[rev-vdW-DF2] Ti(0001) with one Ti atom 4.5 Å below the surface replaced by S (remark: magnetic, but relaxed without spin): S z-coordinate relative to the top atoms of the clean slab (positive towards vacuum) = -4.55 Å, off-site displacement of S = 0.35 Å, shortest S–Ti distance = 2.56 Å, Bader charge on S = -1.57 e, maximum atomic displacement d_max in the host = 0.62 Å
[rev-vdW-DF2] S_Ti defect 1.1 Å beneath the Si/Ti-terminated (0001) surface of Ti₅Si₃, S does not stay on-site when relaxed (remark: metastable, as the impurity lies over 1 eV lower away from the site): S z-coordinate relative to the top atoms of the clean slab (positive towards vacuum) = -0.38 Å, off-site displacement of S = 1.10 Å, shortest S–Si distance = 2.20 Å, shortest S–Ti distance = 2.41 Å, Bader charge on S = -1.19 e, maximum atomic displacement d_max in the host = 0.65 Å